Simulation summary

[MACE-MPA-0 (machine-learned potential)] Cu3AgCd2Ge2S2Te6 [P1]: transverse speed of sound in a polycrystal = 1.638 km/s, elastic Debye temperature = 180.2 K
[PBEsol] intermetallic TiVFeCo [F-43m], Sc_Ti, substitution level 1/8: density of states within about 0.4 eV of the Fermi level = 1.073 states/eV per atom, spin polarisation near the Fermi level = 36.33 %, net spin moment of the cell = 12.99 μB, largest spin moment on one atom = 1.022 μB
[LDA] ruthenium oxide Ru2O5 [C2/m], (001) face, 9.7 Å thick film: density of states within about 0.2 eV of the Fermi level = 0.628 states/eV per atom
[LDA] intermetallic CaMg3Al8 [P3m1], Sn_Al (site 4 of 4), substitution level 1/24: density of states within about 0.4 eV of the Fermi level = 0.424 states/eV per atom
[PBEsol] sodium lithium gold bromide NaLiAu2Br4 [P2/m] (remark: doubtful): hole mass (harmonic mean over directions) = 1.363 m_e
[PBEsol+DMFT] MgMnSe2O8 [I-4m2], neutral V_O (site 2 of 2), supercell of 36 atoms: largest lasting moment of a d shell in the paramagnet = 4.847 μB, largest instantaneous moment of a d shell = 4.863 μB
[r²SCAN] K5HBr4 [I4/mmm], Rb substituting for K (next to 6 Br), 1 in 15: substitution energy = 0.07 eV
[r2SCAN+SOC] intermetallic La5GaAl2 [I4/mcm], neutral V_Al, 32-atom host supercell, chemical potentials taken from the elemental phases (remark: doubtful: it includes the strain energy of another functional's geometry): formation energy = 1.59 eV